Computed values

Task: estimate the HSE06 result for Ir substituting for Cr in C15 NbCr2 [Fd-3m] (1 in 16).
Answer: near-Fermi-level density of states (DOS, window half-width ≈ 0.4 eV) 0.782 states/eV per atom

Q: What does WC give for the La-Co compound LaCo₂ [Fd-3m, No. 227]?
A: The near-Fermi-level density of states (DOS, window half-width ≈ 0.4 eV) is 1.328 states/eV per atom, the spin polarization ratio near the Fermi energy is -38.58 % and the largest single-site spin moment (m_max) is 0.444 μB.

Q: What does N12 give for W substituting for V in Sc2VNi9 [P4/mmm] (1 in 4)?
A: The near-Fermi-level density of states (DOS, window half-width ≈ 0.4 eV) is 0.569 states/eV per atom.

Q: What does HSE06 give for Au at the Ir position in Mg-Ir-Zn compound MgIrZn [Imma, No. 74] (12.5% Au doping)?
A: The near-Fermi-level density of states (DOS, window half-width ≈ 0.4 eV) is 0.330 states/eV per atom.

Task: estimate the HSE06 result for a neutral vacant Co site (site 2 of 6) in Nb-Mo-Co compound Nb₃MoCo₈ [Cm, No. 8] (36-atom host supercell).
Answer: near-Fermi-level density of states (DOS, window half-width ≈ 0.4 eV) 0.762 states/eV per atom

Task: estimate the r²SCAN+D3(BJ) result for Mg₂Ag₂BiSb (magnesium silver bismuth antimonide) [Imma, No. 74].
Answer: near-Fermi-level density of states (DOS, window half-width ≈ 0.4 eV) 0.148 states/eV per atom

Task: estimate the AM05 result for a neutral Au vacancy (site 3 of 4) in CaAu4Al8Si [P4mm] (28-atom cell).
Answer: near-Fermi-level density of states (DOS, window half-width ≈ 0.4 eV) 0.299 states/eV per atom

Q: What does HSE12s give for Zn at the Cu position in Sr-Ni-Cu-Ga compound SrNiCuGa [R3m, No. 160] (site fraction 1/8)?
A: The near-Fermi-level density of states (DOS, window half-width ≈ 0.4 eV) is 0.446 states/eV per atom.